First-principles data

harmonic transition-state theory on optB88-vdW//rev-vdW-DF2 predicts that the reaction Rh(cod)(Cp)* → Rh(cyclo[CCHCHCHCH])(cod)* + H* on Rh(211) precovered with 7.9 O per nm² (1.78 nm² cell, cod: 1,5-cyclooctadiene) (remark: the same calculation in rev-vdW-DF2 missed its lab check on clean surfaces' barriers; the surface itself rearranges; the layer rearranges into a higher form than its reference, and a lower one may exist; an adsorbate's ring lies on the surface, and has nearly left its metal; may be too fast, as any rise to the separated fragments isn't counted) has a log10 of the forward rate constant in s⁻¹ at 200 °C of 4.1, a log10 of the forward rate constant in s⁻¹ at 300 °C of 5.9 and a log10 of the forward rate constant in s⁻¹ at 400 °C of 7.1.
LAK with a full core hole on r2SCAN geometries gives an O atom (neighbours Ga at 1.90 Å (which has 5 O), Ga at 1.98 Å (4 O), In at 2.11 Å (5 O), Zn at 2.20 Å (5 O); 2.47 Å from the defect) at an O vacancy (charge 0; the missing O was bonded to 2 In and 2 Ga; nearest metals Ga at 1.6 Å, In at 1.8 Å, In at 2.5 Å, Ga at 2.8 Å and Zn at 2.9 Å) in amorphous In-Ga-Zn oxide (In:Ga:Zn = 2:3:1) (1 eV broadening, energy scale calibrated to ZnO's measured peak) (remark: such values missed their lab check; a learned potential made the glass) an oxygen K-edge photoabsorption onset (defined by σ reaching 0.25 Mb) of 531.96 eV, a center of gravity of the O K-edge absorption from 528 to 548 eV of 538.46 eV, a photon energy of the 1st of 3 absorption maxima at the oxygen K edge of 535.2 eV, an energy of the 2nd of 3 peaks in the O K-edge XANES of 539.5 eV and an energy of the 3rd of 3 peaks in the O K-edge XAS spectrum of 545.5 eV.
PBEsol at r2SCAN's lattice gives the Si_{In}–Ga_{In} center in cubic In2O3 (C1 geometry, q = +1) an interatomic distance d_Si–O from the defect Si, averaged over 4 adjacent O atoms of 1.709 angstrom.
DFT-HSE06 gives the Zr_{Al}–Ge_{Al} center in alpha-Al2O3 (charge +1, spin 1/2, about C3 symmetry, nucleus: O with 4 Al at 1.86 to 1.98 Å, 4.89 Å from the atom with the most spin, mean of 3 alike) (remark: this charge is never the stable one) an a_iso(¹⁷O) of -3.44 MHz, an anisotropic ¹⁷O hyperfine coupling constant b (A∥ = a + 2b) of -0.87 MHz, a ¹⁷O C_Q of 2.90 MHz, an EFG asymmetry (V_xx − V_yy)/V_zz of 0.41, a spin density integrated over the atom's Voronoi cell of 0.005 electrons and a net p-electron spin within the atom's projector augmented-wave sphere of 0.004 electrons.
LAK with a full core hole on r2SCAN geometries predicts that an O atom (neighbours Ga at 1.88 Å (which has 4 O), In at 2.14 Å (6 O), In at 2.23 Å (5 O), Ga at 2.24 Å (5 O)) in amorphous In-Ga-Zn-O (In:Ga:Zn = 3:2:1) (quenched sample no. 2, free of defects, convolved with a 1 eV broadening function, energies calibrated on the observed peak of ZnO) (remark: not checked against measurements; a learned potential made the glass) has a X-ray absorption cross-section σ at O K-edge peak 1 of 3 of 1.24 Mb, an O K-edge XAS peak cross-section (peak 2 of 3) of 0.76 Mb and an O K-edge XANES peak cross-section (peak 3 of 3) of 0.44 Mb.
r2SCAN-D4//ωB97X-D3(BJ) gives the gas-phase ion-pair formation e⁻ + ScCl2(NiPr2) → ScCl(NiPr2)⁺ (rearranged) + Cl⁻ + e⁻ (remark: not checked against measurements) a thermochemical onset at 0 K of 7.35 eV.
r2SCAN+rVV10 gives the removal of one surface atom as GaH3(g) on initially bare GaAs(110), after adsorbing 3.0 H per nm² (1.35 nm² cell) (remark: not checked against measurements; an upper bound) a lowest removal energy found among the sites, with any ligands supplied by the surface of 4.14 eV.
DFT-r2SCAN gives an In atom (neighbours O at 2.10, 2.17, 2.18, 2.20, 2.33 and 2.49 Å; nearest metal Zn at 3.01 Å; 2.93 Å from the defect) at interstitial H (charge +1; as a hydroxyl; nearest metals Zn at 2.5 Å, In at 2.8 Å, In at 2.9 Å, In at 3.0 Å and In at 3.0 Å) in amorphous In-Ga-Zn oxide (In:Ga:Zn = 10:1:1) (remark: such values missed their lab check, which had only other elements; a learned potential made the glass; the structure isn't a minimum in HSE06; includes a lasting rearrangement of the glass) a ¹¹⁵In NMR quadrupolar coupling parameter C_Q of 131 MHz and an electric-field-gradient (EFG) asymmetry η of 0.66.